Task: estimate the r2SCAN meta-GGA result for KNaGdTaO5 in P4/nmm.
Answer: mean electron effective mass 0.92 m_e

Task: estimate the r2SCAN+U result for FeAl2F9 in P-3m1.
Answer: mean electron effective mass 39.00 m_e